formula  symmetry  functional  result
Eu2Au3Al4Si2  Cmmm  r²SCAN  (ρλ)_max (worst transport axis) 28.5 ×10⁻¹⁶ Ω m²
VNiRh2  P4/mmm  r²SCAN  electric field gradient Vzz at V -1.01 ×10²¹ V/m²; EFG asymmetry parameter η at the V site 0.00; V NQCC (absolute value) 1.27 MHz; maximum vanadium nuclear quadrupole resonance (NQR) frequency 0.272 MHz; electric field gradient Vzz at Ni -1.40 ×10²¹ V/m²; EFG asymmetry parameter η at the Ni site 0.00
Cs2NbO4H  Cmc21  r²SCAN  volume per atom 24.2 Å^3/atom
W2RhPt  Cmmm  r²SCAN  per-atom electron population of the occupied W(5d) states 4.9; occupied W 5d band centre relative to EF -3.27 eV; per-atom electron population of the occupied Rh(4d) states 8.2; occupied Rh 4d band centre relative to EF -3.43 eV; per-atom electron population of the occupied Pt(5d) states 8.7; occupied Pt 5d band centre relative to EF -4.89 eV
CrRh4CuGa2  P4/mmm  r²SCAN  PDOS(EF) of chromium 3d orbitals per eV per atom of Cr 0.54; PDOS(EF) of rhodium 4d orbitals per eV per atom of Rh 0.50; PDOS(EF) of copper 3d orbitals per eV per atom of Cu 0.22; PDOS(EF) of gallium 4s orbitals per eV per atom of Ga 0.019; PDOS(EF) of gallium 4p orbitals per eV per atom of Ga 0.066
Sr2GdCu2RuO8  P4/mmm  r2SCAN+U  magnetic moment per atom 0.00 μB/atom
Y3Ir3Zn  Cmcm  r²SCAN  CIE L* 76; color coordinate a* 1; b* value 3; CIELAB chroma 4
Pt6AgAuB2  P6/mmm  r²SCAN  per-atom electron population of the occupied B(2p) states 2.5; occupied B 2p band centre relative to EF -5.73 eV